Simulation summary

* bixbyite In2O3(001) capped with amorphous Al2O3, W on In's site with added H (charge +4; at the interface; nearest its centre are O at 0.9 Å, H at 1.5 Å and W at 1.5 Å) in a stack: PBEsol on HSE06 geometries (remark: atoms' shifts narrowly missed their lab check; one small model of the interface; includes a wider rearrangement of the stack) initial-state Al 2p binding-energy shift caused by the defect (one atom 3.7 Å from the defect's centre) 1.06 eV, initial-state O 1s binding-energy shift caused by the defect (one atom 3.8 Å from the defect's centre, the 3rd highest in value of 3 sorts there) 0.72 eV, initial-state O 1s binding-energy shift caused by the defect (one atom 3.8 Å from the defect's centre, the 2nd highest in value of 3 sorts there) 1.06 eV, initial-state O 1s binding-energy shift caused by the defect (one atom 3.8 Å from the defect's centre, the highest in value of 3 sorts there) 1.31 eV, initial-state Al 2p binding-energy shift caused by the defect (one atom 4.4 Å from the defect's centre) 0.69 eV